Computed values

SOGGA gives neutral antisite Mn on the Co sublattice (next to 4 B, 7 Co and 4 Mn) in Co$_{3}$MnB$_{2}$ in Fmm2 (36-site supercell) a near-Fermi-level density of states (DOS, window half-width ≈ 0.4 eV) of 0.874 states/eV per atom, a spin polarization near E$_{F}$ of -15.32 %, a net spin magnetisation per cell of 30.1 μB and a max. atomic spin moment m$_{s}$ of 2.217 μB.
r²SCAN+SOC predicts that Hf substituting for Sc in Sc3C2 in R-3c (1 in 18) (remark: doubtful: the cells may differ in a second way, such as a distortion that only some of them made, so their differences needn't come from the stated change) has a near-Fermi-level density of states (DOS, window half-width ≈ 0.4 eV) of 0.592 states/eV per atom.
r2SCAN gives substitutional As on the Al site in Heusler AlCu$_{2}$Ti (1 out of 8) a near-Fermi-level density of states (DOS, window half-width ≈ 0.4 eV) of 0.451 states/eV per atom.
r2SCAN gives Nb3Mo4 in R-3 a near-Fermi-level density of states (DOS, window half-width ≈ 0.4 eV) of 0.598 states/eV per atom.
LDA gives substitutional Fe on the Nb site in Nb$_{3}$S$_{4}$ in P6$_{3}$/m (16.7% Fe doping) a near-Fermi-level density of states (DOS, window half-width ≈ 0.4 eV) of 0.472 states/eV per atom, a spin polarization near E$_{F}$ of -1.68 %, a net spin magnetisation per cell of 2.199 μB and a max. atomic spin moment m$_{s}$ of 2.367 μB.
PBEsol predicts that substitutional Ni on the Nb site in cubic Laves phase Cr$_{2}$Nb (1 out of 8) has a near-Fermi-level density of states (DOS, window half-width ≈ 0.4 eV) of 1.045 states/eV per atom.
mBEEF gives H substituting for N (site 2 of 3) in TiNb2N3 in P-6m2 (5.56% H) a near-Fermi-level density of states (DOS, window half-width ≈ 0.4 eV) of 0.368 states/eV per atom.
r2SCAN gives a neutral vacant La site in AlPt$_{4}$La$_{2}$Ge$_{3}$ in P-4m2 (30-site supercell) a near-Fermi-level density of states (DOS, window half-width ≈ 0.4 eV) of 0.502 states/eV per atom.
r²SCAN+rVV10 predicts that Nb substituting for Ni in Ni in Fm-3m (1 in 27) has a near-Fermi-level density of states (DOS, window half-width ≈ 0.4 eV) of 1.112 states/eV per atom, a spin polarization near E$_{F}$ of -70.17 % and a max. atomic spin moment m$_{s}$ of 0.843 μB.
r2SCAN predicts that a neutral vacant La site (18-fold site) in Zn$_{6}$Ag$_{5}$La$_{3}$ in C2/m (28-site supercell) has a near-Fermi-level density of states (DOS, window half-width ≈ 0.4 eV) of 0.526 states/eV per atom.
PBEsol gives substitutional Cd on the Ga site in AlGaPdLa in R3m (1 out of 8) a near-Fermi-level density of states (DOS, window half-width ≈ 0.4 eV) of 0.716 states/eV per atom.
r2SCAN predicts that BiAgYb in P6$_{3}$mc (remark: doubtful: the average over energy may be far from the value at the Fermi level itself, and can even change the other way) has a near-Fermi-level density of states (DOS, window half-width ≈ 0.4 eV) of 2.694 states/eV per atom.